Computed values

We ran DFT-r2SCAN on Ba₅Mg₄Ga (P4/mmm) and found that its formation energy per atom is -0.12 eV atom⁻¹.
When a 2D sheet of CoO₈Cl₂ (R3̄) (1 layer) is calculated with mBEEF (remark: doubtful: it includes the strain energy of another functional's geometry), the formation energy per atom is -0.22 eV atom⁻¹.
We ran PET-MAD-S 1.6 (machine-learned potential) on GeSiC₃ (Imm2) and found that its formation energy per atom is 0.54 eV atom⁻¹.
We ran SCAN on Fe₂As₂SbP (C2/m) (remark: doubtful: it includes the strain energy of another functional's geometry) and found that its formation energy per atom is -0.17 eV atom⁻¹.
We ran r2SCAN+rVV10 on a 2D sheet of ScGeSe₃ (Cmc2₁) (1 layer) and found that its formation energy per atom is -0.99 eV atom⁻¹.
When InGaSTe (P3̄m1) is calculated with rVV10, the formation energy per atom is -0.38 eV atom⁻¹.
When Sr₂CaPdAl₃Ge₂ (Amm2) is calculated with DFT-r2SCAN, the formation energy per atom is -0.61 eV atom⁻¹.
When a 2D sheet of RhMn₃Te₈ (R3̄m) (1 layer) is calculated with DFT-PBEsol (remark: doubtful: it includes the strain energy of another functional's geometry), the formation energy per atom is -0.13 eV atom⁻¹.
When Y₃Cu₂In₃ (P6̄2m) is calculated with OFR2 (remark: doubtful: it includes the strain energy of another functional's geometry), the formation energy per atom is -0.47 eV atom⁻¹.
We ran DFT (LDA) on a 2D sheet of ordered GeS₁.₅Te₀.₅ (remark: doubtful: it includes the strain energy of another functional's geometry) and found that its formation energy per atom is -0.19 eV atom⁻¹.
When Ir₃B₂ (Fdd2) is calculated with DFT-PBEsol, the formation energy per atom is -0.17 eV atom⁻¹.
We ran DFT (LDA) on Rb₂TeSe₂ (Cmc2₁) (remark: doubtful: it includes the strain energy of another functional's geometry) and found that its formation energy per atom is -0.88 eV atom⁻¹.
When ordered Ba₀.₂₅Sr₀.₇₅Si₂ (P3̄m1) is calculated with DFT (LDA), the formation energy per atom is -0.49 eV atom⁻¹.
We ran PET-OMAD-S+D3(BJ) (machine-learned potential) on Ga₂Te₂S₃ (C2/m) and found that its formation energy per atom is -0.39 eV atom⁻¹.
When Ga3NAsSb (Imm2) is calculated with SevenNet-0 (machine-learned potential), the formation energy per atom is -0.05 eV atom⁻¹.
Measurements on SrCO3 (strontianite, Pnma) find a formation enthalpy of -1218 kJ/mol, or -2.525 eV/atom (298 K). We ran DFT-r2SCAN on SrCO₃ (Ama2) and found that its formation energy per atom is -2.41 eV atom⁻¹.
When MnPtSe₄ (C2/m) is calculated with DFT-HSE06 (remark: not the ground state; doubtful: it includes the strain energy of another functional's geometry), the formation energy per atom is -0.47 eV atom⁻¹.
When PtPdNi2SiGe3 (Pm) is calculated with DFT-PBEsol, the formation energy per atom is -0.48 eV atom⁻¹.
We ran DFT-PBEsol on Sr6AsP2At3 (C2/m) and found that its formation energy per atom is -1.42 eV atom⁻¹.
When Sc5NO5 (C2/m) is calculated with DFT (LDA) (remark: doubtful: it includes the strain energy of another functional's geometry), the formation energy per atom is -3.47 eV atom⁻¹.
We ran DFT-HSE06 on Au₄In₂Sb (R3̄m) (remark: doubtful: it includes the strain energy of another functional's geometry) and found that its formation energy per atom is -0.03 eV atom⁻¹.
When Co3Pt2Al (P4/mmm) is calculated with DFT-r2SCAN, the formation energy per atom is -0.20 eV atom⁻¹.
When LaNi3Zn2 (Cmcm) is calculated with DFT-PBEsol, the formation energy per atom is -0.28 eV atom⁻¹.
When Ga₂TeS₄ (C2/m) is calculated with DFT (LDA), the formation energy per atom is -0.59 eV atom⁻¹.